Simulation summary

Crystal	Space group	Case	Functional	Computed HOMO-LUMO gap [eV]
SrGe2	P-3m1	neutral Sr vacancy, 27-atom cell	PBE	0.000
antimony tritelluride	R-3m	-	PBE+D3(BJ)	0.088
GeSiN<sub>2</sub>O	Cm	gallium incorporated on the silicon sublattice, 25% Ga-doped	PBE0	1.166
Ge<sub>3</sub>Si<sub>5</sub>	Amm2	neutral silicon monovacancy (site 1 of 4), 32 atoms/cell	PBEsol	0.000